First-principles data

BiSbO5 (space group P212121) by r2SCAN -> aa component of the lattice thermal conductivity tensor at 300 K (BTE with r2SCAN force constants) 2.59 W m⁻¹ K⁻¹, lattice thermal cond. κ_latt ∥ b (T = 300 K, r2SCAN, Boltzmann eq.) 2.21 W m⁻¹ K⁻¹, c-axis lattice thermal conductivity at 300 K from the Boltzmann transport equation with r2SCAN 2.10 W m⁻¹ K⁻¹, phonon MFP at 50% of cumulative κL at 300 K from the Boltzmann transport equation with r2SCAN 26.8 nm, mean κ_lat at 300 K with no phonon–isotope scattering (r2SCAN phonon BTE) 2.31 W m⁻¹ K⁻¹, r2SCAN BTE 4ph share of heat-carrying phonon scattering at T = 300 K 22.1 %
Zn3InGaO6 (space group R3m, no. 160), (11-23)-oriented surface by r2SCAN -> surface formation energy 1.39 J/m2